DFT results

Crystal & Case & Method & Remark & Result \\
\hline
interstitial H near the interface of amorphous SiO2 on amorphous InGaZnO4 & 4.0 Å into the amorphous InGaZnO4 from interface 2, bonded to 1 O at charge +1, bonded to 1 Ga at charge -1 & r²SCAN & one site in one model; one charge is only metastable; its depth differs with its charge; the same calculation in HSE06 missed its lab check & ε(+1/-1) − E$_{VBM}$, a-InGaZnO$_{4}$ 2.75 eV \\
substitutional N on an O site with added H near the amorphous Al$_{2}$O$_{3}$/amorphous InGaZnO$_{4}$ interface & 2.7 Å deep in a-InGaZnO$_{4}$, measured from interface 2 & HSE06 & one site in one model; one charge is only metastable; the glass itself may hold the carrier; includes a wider rearrangement of the stack; an unsure charge correction; its depth differs with its charge; this method missed its lab check & ε(+2/+1) − E$_{VBM}$, a-InGaZnO$_{4}$ 2.86 eV \\